First-principles data

Calculations on an undercoordinated C site (three Si neighbors, one dangling bond) to which F has been added near the boundary between SiO2 and the polar planes of 4H-SiC (4H-SiC(000-1) C-face/SiO2, interface no. 2, 0.9 Å on the semiconductor side) with DFT-HSE06 (remark: one site in one model; the site was built around H, so may be tight; a lower structure may be missing; not checked against measurements) yield a binding energy (positive if bound) relative to interstitial F 7.3 Å into the 4H-SiC (Fermi level at the VBM of 4H-SiC) of 3.11 eV, a binding energy (positive if bound) relative to interstitial F 7.3 Å into the 4H-SiC (Fermi level at mid-gap of 4H-SiC) of 3.74 eV and a binding energy (positive if bound) relative to interstitial F 7.3 Å into the 4H-SiC (Fermi level at the CBM of 4H-SiC) of 0.90 eV.